Simulation summary

compound; space group; system; functional; remark; result
tetragonal ordered Ba0.5Sr0.5Po; P4/mmm; -; DFT (PBEsol); -; compression modulus 30 GPa
V3Ga2; -; (100) film, about 10 Å thick, with Zn for the outermost Ga; DFT (PBEsol); doubtful: the cells may be in different spin or electronic states, so their differences needn't come from the stated change; net spin moment 0.07 μB per atom
(010)-oriented monoclinic AuBaS3Sc surface; P2_1/m; thickness t = 9.8 Å; N12; -; calculated lowest direct band-gap energy E_dir 1.242 eV
monoclinic Ga2InO6Sc; Cm; neutral O vacancy (V_O) (next to 1 Ga), 30-site supercell, all Δμ = 0 relative to the elemental phases; MACE-MPA-0+D3(BJ) (machine-learned potential); -; E_form 4.80 eV